[r²SCAN+U] Sc3CrO6 (space group R-3): average partial charge on scandium by Bader partitioning = 2.10 e, average partial charge on chromium by Bader partitioning = 1.86 e, average partial charge on oxygen by Bader partitioning = -1.36 e
[DFT (r2SCAN)] Pt3Ag (space group R-3m): average partial charge on platinum by Bader partitioning = -0.07 e, average partial charge on silver by Bader partitioning = 0.21 e
[r²SCAN+rVV10] K5BaNbAs4 (space group Cc): average partial charge on potassium by Bader partitioning = 0.75 e, average partial charge on barium by Bader partitioning = 1.31 e, average partial charge on niobium by Bader partitioning = 1.31 e, average partial charge on arsenic by Bader partitioning = -1.59 e
[DFT (r2SCAN)] monoclinic Nb12WO33: average partial charge on niobium by Bader partitioning = 2.91 e, average partial charge on tungsten by Bader partitioning = 3.01 e, average partial charge on oxygen by Bader partitioning = -1.15 e
[r²SCAN+rVV10] CaHf4Se8 (space group R-3m): average partial charge on calcium by Bader partitioning = 1.48 e, average partial charge on hafnium by Bader partitioning = 1.98 e, average partial charge on selenium by Bader partitioning = -1.17 e
[DFT (r2SCAN)] CaMgRh (space group Imma): average partial charge on calcium by Bader partitioning = 1.24 e, average partial charge on magnesium by Bader partitioning = 1.28 e, average partial charge on rhodium by Bader partitioning = -2.52 e
[DFT (r2SCAN)] Nd2TeO6 (space group P2_12_12_1): average partial charge on neodymium by Bader partitioning = 2.28 e, average partial charge on tellurium by Bader partitioning = 3.42 e, average partial charge on oxygen by Bader partitioning = -1.33 e
[DFT (r2SCAN)] Y2HfPt3Si4 (space group P-4m2): average partial charge on yttrium by Bader partitioning = 1.79 e, average partial charge on hafnium by Bader partitioning = 1.51 e, average partial charge on platinum by Bader partitioning = -2.13 e, average partial charge on silicon by Bader partitioning = 0.33 e
[DFT (r2SCAN)] SrIrIn6 (space group P4/mmm): average partial charge on strontium by Bader partitioning = 1.38 e, average partial charge on iridium by Bader partitioning = -1.34 e, average partial charge on indium by Bader partitioning = -0.01 e
[DFT (r2SCAN)] YPd3 (space group I4/mmm): average partial charge on yttrium by Bader partitioning = 1.74 e, average partial charge on palladium by Bader partitioning = -0.58 e
[DFT (r2SCAN)] Sr3Zn2Ga3 (space group Cmcm): average partial charge on strontium by Bader partitioning = 1.30 e, average partial charge on zinc by Bader partitioning = -0.52 e, average partial charge on gallium by Bader partitioning = -0.95 e
[DFT (r2SCAN)] Y2FeIn8 (space group P4/mmm): average partial charge on yttrium by Bader partitioning = 1.47 e, average partial charge on iron by Bader partitioning = -0.10 e, average partial charge on indium by Bader partitioning = -0.35 e
[r²SCAN+U] iron(II) diphosphate (Fe2P2O7) (space group P2_1/c): average partial charge on iron by Bader partitioning = 1.55 e, average partial charge on phosphorus by Bader partitioning = 3.90 e, average partial charge on oxygen by Bader partitioning = -1.56 e
[DFT (r2SCAN)] Mg3AuGa3 (space group C2/m): average partial charge on magnesium by Bader partitioning = 1.56 e, average partial charge on gold by Bader partitioning = -1.89 e, average partial charge on gallium by Bader partitioning = -0.93 e
[DFT (r2SCAN)] Nb4ZnGaC2 (space group P-6m2): average partial charge on niobium by Bader partitioning = 1.28 e, average partial charge on zinc by Bader partitioning = -0.64 e, average partial charge on gallium by Bader partitioning = -0.71 e, average partial charge on carbon by Bader partitioning = -1.89 e
[DFT (r2SCAN)] Nb2Mn21C6 (space group Fm-3m): average partial charge on niobium by Bader partitioning = 0.87 e, average partial charge on manganese by Bader partitioning = 0.35 e, average partial charge on carbon by Bader partitioning = -1.50 e
[DFT (r2SCAN)] Sc4CoGa12 (space group Im-3m): average partial charge on scandium by Bader partitioning = 1.46 e, average partial charge on cobalt by Bader partitioning = -0.59 e, average partial charge on gallium by Bader partitioning = -0.44 e
[r²SCAN+rVV10] Y5AgTe4 (space group I4/m): average partial charge on silver by Bader partitioning = -2.15 e, average partial charge on yttrium by Bader partitioning = 1.66 e, average partial charge on tellurium by Bader partitioning = -1.53 e
[DFT (r2SCAN)] Ba3RhN3 (space group P6_3/m): average partial charge on barium by Bader partitioning = 1.24 e, average partial charge on rhodium by Bader partitioning = 0.44 e, average partial charge on nitrogen by Bader partitioning = -1.39 e
[DFT (r2SCAN)] dipotassium ditungstate (K2W2O7) (space group P2_1/c): average partial charge on potassium by Bader partitioning = 0.89 e, average partial charge on tungsten by Bader partitioning = 3.10 e, average partial charge on oxygen by Bader partitioning = -1.14 e
[DFT (r2SCAN)] K3AgZn2F9 (space group P-3m1): average partial charge on potassium by Bader partitioning = 0.90 e, average partial charge on silver by Bader partitioning = 1.19 e, average partial charge on zinc by Bader partitioning = 1.54 e, average partial charge on fluorine by Bader partitioning = -0.78 e
[DFT (r2SCAN)] Mg4PtAg2 (space group R-3m): average partial charge on magnesium by Bader partitioning = 1.53 e, average partial charge on platinum by Bader partitioning = -2.44 e, average partial charge on silver by Bader partitioning = -1.84 e
[DFT (r2SCAN)] Ca3Cd2Ga (space group P-3m1): average partial charge on calcium by Bader partitioning = 1.31 e, average partial charge on cadmium by Bader partitioning = -1.19 e, average partial charge on gallium by Bader partitioning = -1.55 e
[r²SCAN+rVV10] C3H9Cl3GaOP (space group Cc): average partial charge on gallium by Bader partitioning = 1.76 e, average partial charge on hydrogen by Bader partitioning = 0.09 e, average partial charge on carbon by Bader partitioning = -0.80 e, average partial charge on phosphorus by Bader partitioning = 3.21 e, average partial charge on oxygen by Bader partitioning = -1.50 e, average partial charge on chlorine by Bader partitioning = -0.62 e
[DFT (r2SCAN)] Pt2Ag2B (space group P4/mbm): average partial charge on platinum by Bader partitioning = -0.43 e, average partial charge on silver by Bader partitioning = 0.22 e, average partial charge on boron by Bader partitioning = 0.42 e
[r²SCAN+rVV10] AuInTe2 (space group Pbcn): average partial charge on gold by Bader partitioning = -0.27 e, average partial charge on indium by Bader partitioning = 0.81 e, average partial charge on tellurium by Bader partitioning = -0.27 e
[DFT (r2SCAN)] Pt2ZrIn (space group Pmmn): average partial charge on platinum by Bader partitioning = -1.18 e, average partial charge on zirconium by Bader partitioning = 1.80 e, average partial charge on indium by Bader partitioning = 0.57 e
[r²SCAN+U] Sr4Ca4Mn7FeO24 (space group Cm): average partial charge on strontium by Bader partitioning = 1.61 e, average partial charge on calcium by Bader partitioning = 1.62 e, average partial charge on manganese by Bader partitioning = 2.02 e, average partial charge on iron by Bader partitioning = 1.97 e, average partial charge on oxygen by Bader partitioning = -1.21 e
[DFT (r2SCAN)] Sn3PS4F3 (space group R3): average partial charge on tin by Bader partitioning = 1.38 e, average partial charge on phosphorus by Bader partitioning = 1.62 e, average partial charge on sulfur by Bader partitioning = -0.84 e, average partial charge on fluorine by Bader partitioning = -0.80 e
[r²SCAN+U] Sr2CoGe2O7 (space group P-421m): average partial charge on strontium by Bader partitioning = 1.67 e, average partial charge on cobalt by Bader partitioning = 1.36 e, average partial charge on germanium by Bader partitioning = 2.39 e, average partial charge on oxygen by Bader partitioning = -1.35 e
[DFT (r2SCAN)] Ba2Pd4ZnIn3 (space group P-4m2): average partial charge on barium by Bader partitioning = 1.29 e, average partial charge on palladium by Bader partitioning = -0.87 e, average partial charge on zinc by Bader partitioning = 0.13 e, average partial charge on indium by Bader partitioning = 0.26 e
[r²SCAN+rVV10] C7H2ClF3O2 (space group P2_1/c): average partial charge on carbon by Bader partitioning = 0.54 e, average partial charge on hydrogen by Bader partitioning = 0.40 e, average partial charge on oxygen by Bader partitioning = -1.22 e, average partial charge on chlorine by Bader partitioning = -0.15 e, average partial charge on fluorine by Bader partitioning = -0.67 e